With transition-state theory on rev-vdW-DF2//r2SCAN+rVV10, we obtain for the etch step (*GeH)(*Si)2SiH + H2O(g) → (*GeH)(*Si)SiH(OH) + *SiH (H2O breaking the Si-Si back bond) on Si0.5Ge0.5(100)-(2×1), with one H on each dimer atom (at the Si that starts bonded to H at 1.49, Si at 2.35, Si at 2.36 and Ge at 2.46 Å, whose 2.36 Å bond breaks, 1.22 nm² cell) (remark: r2SCAN+rVV10 missed its lab check on barriers; one random arrangement of the alloy) a log10 of the reaction rate per free site in s⁻¹ from the gas phase at 1 Torr and 25 °C of -18.1, a log10 of the reaction rate per free site in s⁻¹ from the gas phase at 1 Torr and 250 °C of -9.4, a log10 of the reaction rate per free site in s⁻¹ from the gas phase at 1 Torr and 600 °C of -4.6, a base-10 logarithm of the first-order rate constant in s⁻¹ for reaction of the adsorbed reactant at 25 °C of -12.6 and a base-10 logarithm of the first-order rate constant in s⁻¹ for reaction of the adsorbed reactant at 250 °C of -2.7. With transition-state theory on r2SCAN+rVV10, we obtain for the reaction Si-H* + MoOCl4 → Si-MoOCl3* + HCl (ligand exchange on a hydrogen-ended surface) on Si(100)-2×1 with both atoms of every dimer capped by a single H (in-plane supercell area 1.18 nm²) (remark: not checked against measurements; a higher saddle may lie on the way; the path was followed in a higher electronic state) a log10 of the reaction rate per free site in s⁻¹ from the gas at 1 Torr and 100 °C of -3.8, a log10 of the reaction rate per free site in s⁻¹ from the gas at 1 Torr and 200 °C of -2.8, a log10 of the reaction rate per free site in s⁻¹ from the gas at 1 Torr and 300 °C of -2.2 and a log10 of the reaction rate per free site in s⁻¹ from the gas at 1 Torr and 400 °C of -1.7.